* MgYIr4 (F-43m): N12-SX computed band gap 0.0 eV
* SiGe (R3m): DFT-HSE06 computed band gap 1.1 eV; vs measured: Si0.5Ge0.5 (alloy, amorphous): optical gap = 1.43 eV (film, hydrogenated a-Si,Ge:H, about 50 at.% Ge, magnetron sputtered, Tauc plot)
* MgZn2F6 (P-31m), at 16 GPa: DFT-HSE06 computed band gap 7.4 eV
* SrMgZnGa2 (I-4m2), +1.5% biaxial strain in the (110) plane: DFT-PBEsol computed band gap 0.0 eV
* berndtite (SnS2) (P-3m1), +2.4% shear strain between [0001] and [11-20]: rev-vdW-DF2 computed band gap 1.1 eV; vs measured: SnS2 (P-3m1): band gap = 2.1 eV (n-type)
* CaCd2ZnS4 (R3m), on the lattice of CaCd2ZnSe4: HISS computed band gap 2.6 eV
* Sr2AuO2F (R-3m): r2SCANh computed band gap 3.7 eV
* MgIn2Se4 (I-42m), +1.6% biaxial strain in the (110) plane, other dimensions held: DFT-HSE06 computed band gap 1.9 eV